## FrCsKLaI6 (F-43m)
r²SCAN results
remark: doubtful: the cell and its end members may not have kept one structure
excess enthalpy over a mechanical mixture of Fm-3m Fr<sub>2</sub>KLaI<sub>6</sub> and Fm-3m Cs<sub>2</sub>KLaI<sub>6</sub>: 0.006 meV atom⁻¹